{"compound": "Mo(110), with half a layer of O in threefold hollows (2×1)", "system": "reaction [C6H6N]* + MoO2Cl2 → Cl* + [C6H6N]MoO2Cl at a full inhibitor layer of aniline (bound by aniline → C6H6N* + ½ H2; 3.9 per nm²), less one molecule per cell,, 1.82 nm² cell", "method": "rev-vdW-DF2//r²SCAN+rVV10", "remark": "not checked against measurements; a lower path may exist; the top may be a constrained point on the way into the layer", "transition-state energy relative to the separated reactants [eV]": -0.25}
{"compound": "a-HfO2 (6.7 OH/nm²)", "system": "reaction O-H* + Hf(MeCp)2Me(OMe) → O-Hf(MeCp)2Me* + MeOH (Hf(MeCp)2Me(OMe) = methoxo(methyl)bis(methylcyclopentadienyl)hafnium) at a full inhibitor layer of ethanol (bound by EtOH + OH* → C2H5O* + H2O; 5.9 per nm²), less one molecule per cell,, 1.19 nm² cell", "method": "HSE06-D3(BJ)//r²SCAN+rVV10", "remark": "not checked against measurements; a spectator ligand has slipped on or left its metal; one patch of a glass that a learned potential made", "transition-state energy relative to the separated reactants [eV]": 1.77, "activation energy from the adsorbed state [eV]": 2.81, "inhibitor-induced shift in transition-state energy (inhibited minus uninhibited surface, each at its best site) [eV]": 2.62, "final-state energy with products adsorbed, relative to reactants at infinite separation [eV]": 1.74, "net reaction energy with reactants and products at infinite separation [eV]": 1.89}
{"compound": "bare copper(111)", "system": "reaction Ru(EtCp)(NC4H4) → C11H12NRu* + H* (by C-H scission; Ru(EtCp)(NC4H4) = (ethylcyclopentadienyl)(pyrrolyl)ruthenium) at a full inhibitor layer of butanethiol (bound by BuSH → C4H9S* + ½ H2; 6.1 per nm²), less one molecule per cell,, 1.48 nm² cell, gas at 10 Pa", "method": "transition-state theory on optB88-vdW//r²SCAN+rVV10", "remark": "not checked against measurements; assumes that the H is carried off; with estimated vibrations", "log10 of the site-normalized net reaction rate in s⁻¹ at 150 °C, with competing channels neglected": -27.1, "log10 of the site-normalized net reaction rate in s⁻¹ at 250 °C, with competing channels neglected": -22.0, "log10 of the site-normalized net reaction rate in s⁻¹ at 350 °C, with competing channels neglected": -18.5}
{"compound": "bare W(110)", "system": "reaction C5H7N2* + H2 → IMe + H* at a full inhibitor layer of 1,3-dimethylimidazol-2-ylidene (bound by IMe → C5H7N2* + ½ H2; 3.4 per nm²), 1.48 nm² cell, gas at 10 Pa", "method": "transition-state theory on optB88-vdW//r²SCAN+rVV10", "remark": "r2SCAN+rVV10 missed its lab check on layers' densities and losses; the saddle may be that of another motion", "Arrhenius activation energy at 250 °C, relative to the adsorbed state [eV]": 0.45, "log10[k(250 °C)/s⁻¹] for the adsorbed precursor state reacting": 5.8, "log10 of the backward rate constant (s⁻¹) at 250 °C": 7.4, "decadic logarithm of the reaction probability per incident molecule at 250 °C": -12.2}
{"compound": "TiN(100) (clean surface)", "system": "trimethylgallium adsorbed on a full inhibitor layer of butanethiol (bound by BuSH → C4H9S* + ½ H2; 5.6 per nm²), 1.78 nm² cell", "method": "rev-vdW-DF2//r²SCAN+rVV10", "remark": "not checked against measurements; its electronic state is in doubt; the reference layer relaxed to a lower form", "adsorption energy for molecular (undissociated) adsorption, negative if favourable [eV]": -0.32}
{"compound": "SiOCH model surface of methylated a-SiO2 (2.8 Si-CH3/nm², 1.4 OH/nm²)", "system": "Co(CO)3(NO) adsorbed on a full inhibitor layer of (dimethylamino)trimethylsilane (bound by SiMe3(NMe2) + H* → SiC3H9* + C2H7N; 0.7 per nm²), 1.45 nm² cell", "method": "transition-state theory on HSE06-D3(BJ)//r²SCAN+rVV10", "remark": "not checked against measurements; its electronic state is in doubt; one patch of a glass that a learned potential made; the slab may have a lower form; with estimated vibrations", "activation energy for molecular desorption from the Arrhenius equation at 250 °C [eV]": 0.46, "base-10 logarithm of the rate constant for desorption of the intact molecule in s⁻¹ at 150 °C": 11.2, "base-10 logarithm of the rate constant for desorption of the intact molecule in s⁻¹ at 250 °C": 12.3, "base-10 logarithm of the rate constant for desorption of the intact molecule in s⁻¹ at 350 °C": 13.0}
{"compound": "bare Ru(0001)", "system": "reaction Ru(tmm)(CO)3 → Ru(tmm)(CO)3* (between the inhibitors; Ru(tmm)(CO)3 = tricarbonyl(trimethylenemethane)ruthenium) at a full inhibitor layer of acetone (bound by acetone → C3H5O* + ½ H2; 4.4 per nm²), less one molecule per cell,, 1.57 nm² cell", "method": "r²SCAN+rVV10", "remark": "not checked against measurements; the inhibitors move aside, over an unknown barrier", "final-state energy with products adsorbed, relative to reactants at infinite separation [eV]": -2.79}
{"compound": "clean (010) surface of orthorhombic NiSi (Pnma, b < a and b < c)", "system": "tricarbonyl(2,3-dimethylbutadiene)ruthenium adsorbed, 1.13 nm² cell", "method": "r²SCAN+rVV10", "remark": "not checked against measurements; a lower, reacted state exists; includes a rearrangement of the surface; the slab has a lower form", "adsorption energy for molecular (undissociated) adsorption, negative if favourable [eV]": -2.17}
{"compound": "H-terminated Si(110) (one H per top-layer Si atom)", "system": "reaction Ge2H6 → GeH2(GeH3)* + H* (opening one of the surface's Si-Si bonds), 1.25 nm² cell, gas at 10 Pa", "method": "transition-state theory on HSE06-D3(BJ)//r²SCAN+rVV10", "remark": "r2SCAN+rVV10 missed its lab check on sticking probabilities; a higher saddle may lie on the way; other bonds change too", "Arrhenius activation energy at 250 °C, relative to the adsorbed state [eV]": 2.25, "log10[k(250 °C)/s⁻¹] for the adsorbed precursor state reacting": -9.7, "log10 of the backward rate constant (s⁻¹) at 250 °C": -1.1, "log10 of the gross forward rate per site in s⁻¹ at 250 °C, not corrected for the reverse reaction": -18.2}
{"compound": "wurtzite CoO(0001) with 5.7 bridging OH per nm² (a model of cobalt's native oxide)", "system": "reaction Ru(tmm)(CO)3 → Ru(tmm)(CO)2* + CO (Ru(tmm)(CO)3 = tricarbonyl(trimethylenemethane)ruthenium) at a full inhibitor layer of 3-hexyne (bound by hexyne + H* → C6H11*; 2.8 per nm²), less one molecule per cell,, 1.40 nm² cell, gas at 10 Pa", "method": "transition-state theory on rev-vdW-DF2//r²SCAN+rVV10", "remark": "not checked against measurements; an unconfirmed saddle; this method nearly closes the oxide's gap; with estimated vibrations", "log10 of the site-normalized net reaction rate in s⁻¹ at 150 °C, with competing channels neglected": -13.6, "log10 of the site-normalized net reaction rate in s⁻¹ at 250 °C, with competing channels neglected": -11.2, "log10 of the site-normalized net reaction rate in s⁻¹ at 350 °C, with competing channels neglected": -9.4}
{"compound": "hydroxylated monoclinic ZrO2(-111), with 4.5 bridging OH per nm², carrying the product of O-H* + Ru(EtCp)(dmpd) → O-Ru(EtCp)* + Hdmpd", "system": "reaction Ru(EtCp)* + H2 → RuH(EtCp)* + H* (with that H on an atom that held the fragment), 1.33 nm² cell, gas at 10 Pa", "method": "transition-state theory on ωB97M-V//r²SCAN+rVV10", "remark": "not checked against measurements; a barrierless path may exist; the reference surface relaxed to a lower form; the surface rearranged as it relaxed; with estimated vibrations", "log10 of the backward rate constant (s⁻¹) at 250 °C": 0.4}